At the DFT (r2SCAN) level, the (201) facet of tetragonal Ti2MnB2 (P4/mbm, #127) (nonmagnetic calculation) shows a surface formation energy of 3.32 J m⁻². According to DFT (r2SCAN), the (001) surface of HfTaC (Pnma) has a WF of 3.86 eV. According to Boltzmann equation in r²SCAN, orthorhombic Cu3PS4 (Pmn21, #31) has a ratio of coherence conductivity κc to total lattice thermal conductivity κL at room temperature (BTE with the r2SCAN functional) of 3.37 %, a κL,max/κL,min at room temperature (r2SCAN, BTE) of 1.42, a r2SCAN BTE phonon thermal conductivity κph in the direction of poorest heat conduction at room temperature of 4.22 W m⁻¹ K⁻¹, a mean fractional phonon linewidth at room temperature from r²SCAN Boltzmann transport calculations of 3.08 % and a mean phonon thermal conductivity at room temperature calculated with the r2SCAN functional of 4.86 W m⁻¹ K⁻¹. At the r²SCAN+U level, monoclinic Mn2VO5 (C2/m, #12) shows a net spin moment of 1.12 Bohr magnetons per atom. At the phonons alone in PBEsol, with the spins held in order, at 300 K level, tetragonal Fe8Co (I4/mmm, #139) shows a phonon-limited electron MFP at room temperature of 12.0 nm and a phonon contribution to the electrical resistivity at room temperature of 7.15 uOhm cm. At the r²SCAN+rVV10 level, tetragonal Ag2HgSnS4 (I-42m, #121) shows a net spin moment of 0.00 Bohr magnetons per atom. At the DD-RSH-CAM level, trigonal CaBeO2 (P3121, #152) shows a calculated Eg of 8.62 eV. At the r²SCAN+rVV10 level, orthorhombic Ba3ThSe7 (Imm2, #44) shows a lattice thermal conductivity along the a axis at room temperature from the Boltzmann transport equation with r2SCAN of 1.76 W m⁻¹ K⁻¹, a κL along b at room temperature (r2SCAN, phonon BTE) of 1.44 W m⁻¹ K⁻¹, a lattice thermal conductivity κL in the c direction at room temperature from the phonon BTE with the r2SCAN functional of 1.32 W m⁻¹ K⁻¹, a phonon MFP at 50% of cumulative κL at room temperature from the Boltzmann transport equation with r2SCAN of 23.1 nm, a r2SCAN-BTE orientationally averaged lattice thermal conductivity at room temperature in the isotopically pure limit of 1.52 W m⁻¹ K⁻¹ and a four-phonon scattering fraction for heat-carrying modes at room temperature from the Boltzmann transport equation with r2SCAN of 7.0 %.